Computed values

Compound  Space group  Functional  Result
La2MgSnO6  P21/c  a photodiode's simulation (drift-diffusion, with HSE06's gap and AMSET on r2SCAN's bands)  bandwidth-efficiency product 0.00 GHz; QE (λ = 213 nm) 0.00 %
hexagonal LiBC  P6_3/mmc  a photodiode's simulation (drift-diffusion, with HSE06's gap and carriers and r2SCAN+rVV10's spectrum)  bandwidth-efficiency product 0.00 GHz; QE (λ = 850 nm) 0.00 %
orthorhombic MgB2C2  Pnnm  a photodiode's simulation (drift-diffusion, with HSE06's gap and AMSET on r2SCAN's bands)  bandwidth-efficiency product 0.00 GHz; QE (λ = 670 nm) 0.00 %
Ag2BeGeSe4  I-4  a photodiode's simulation (drift-diffusion, with HSE06's gap and carriers and r2SCAN's spectrum)  bandwidth-efficiency product 0.00 GHz
θ-Al2O3  -  a photodiode's simulation (drift-diffusion, with HSE06's gap and AMSET on r2SCAN's bands)  bandwidth-efficiency product 0.00 GHz; QE (λ = 193 nm) 0.00 %
monoclinic silver bismuth oxide AgBi3O6  P2/m  a photodiode's simulation (drift-diffusion, with HSE06's gap and carriers and r2SCAN's spectrum)  bandwidth-efficiency product 0.00 GHz; QE (λ = 850 nm) 0.00 %
orthorhombic bismuth sulfide Bi2S3  Pnma  a photodiode's simulation (drift-diffusion, with HSE06's gap and carriers and r2SCAN's spectrum)  bandwidth-efficiency product 0.00 GHz; QE (λ = 980 nm) 0.00 %
ilmenite-type ZnSnO3  R-3  a photodiode's simulation (drift-diffusion, with HSE06's gap and AMSET on r2SCAN's bands)  bandwidth-efficiency product 0.00 GHz